Computed values

CoRh$_{2}$O$_{4}$ [Imma, No. 74] by r2SCAN, with a whole hole -> X-ray absorption cross section at the first maximum of the oxygen K edge in the full-core-hole approximation 1.407 Mb, O K-edge first-peak energy with a full core hole 531.5 eV, first inflection point of the O K-edge with a full core hole 530.2 eV, position of the oxygen K-edge absorption maximum in the full core-hole (FCH) approximation 531.5 eV
Mg6Pd3Sn [P-3m1] by DFT-r2SCAN -> G 29 GPa, Young's modulus (Y) 75 GPa